Simulation summary

Calculations on In2AlAs2Sb(010) [Cm, no. 8] (thickness t = 6.5 Å) with PET-OMAD-S (machine-learned potential) yield a surface energy of 0.55 J/m^2. With r²SCAN+SOC, we obtain for PtSn2(010) [P21/c, no. 14] (thickness t = 13.1 Å) a density of states within about 0.2 eV of the Fermi energy of 0.403 states/eV per atom. With r²SCAN+D3(BJ), we obtain for the (0001) surface of PdAg3 [P63/mmc] (11.6 Å film) a surface energy of 1.42 J/m^2. With mBJ, we obtain for Zn3TeSe2 [I212121, no. 24] a median of the optical transition energies of 5.062 eV. Calculations on arsenic replacing nitrogen (site 5 of 8) in ordered In0.125Al0.875N [Pm, no. 6] (1-in-16 replacement) with HSE06 yield a theoretical maximum bandgap in the neighbourhood of the Fermi energy of 2.653 eV and a theoretical energy separation between the highest filled and lowest empty states of 2.653 eV. Calculations on Zr4GaSnC2(11-20) [P-6m2, no. 187] (thickness t = 6.6 Å) with r²SCAN yield a vacuum work function of 3.09 eV. With BEEF-vdW, we obtain for Ag3Cu2Al3(11-20) [R3m, no. 160] (thickness t = 4.2 Å) a vacuum work function of 4.50 eV. With HSE06, we obtain for Nb2Ni2GeSi(110) [Pmc21, no. 26] (thickness t = 9.8 Å) a vacuum work function of 3.52 eV. With r²SCAN+SOC, we obtain for ScHfP2(10-10) [R-3m, no. 166] (thickness t = 4.2 Å) (remark: doubtful: it includes the strain energy of another functional's geometry) a surface energy of 1.49 J/m^2. With r²SCAN+rVV10, we obtain for HfNbSe3Te [Pm, no. 6] a unit-cell parameter a of 6.349 angstrom, a b of 3.656 angstrom, a lattice parameter c of 12.77 angstrom, a ρ of 7.124 g/cc, a ⟨dNN⟩ of 2.655 angstrom and an angle β between the conventional lattice vectors a and c of 90.11 degrees. With r²SCAN, we obtain for Sr4Mg3(110) [I4/mmm, no. 139] (thickness t = 8.6 Å) a ⟨dNN⟩ of 3.440 angstrom, a slab thickness between the outermost nuclei of 6.117 angstrom and a separation of the closest pair of atoms of 3.107 angstrom. Calculations on manganese replacing copper in CoNi2Cu [P4/mmm, no. 123] (1-in-8 replacement) with PBEsol yield a unit-cell parameter a of 2.469 angstrom, a lattice parameter c of 6.978 angstrom, a doped-site bond distance d_avg, averaged over the 12 nearest neighbours of 2.494 angstrom and a relative variation of the volume per atom of 0.357 %.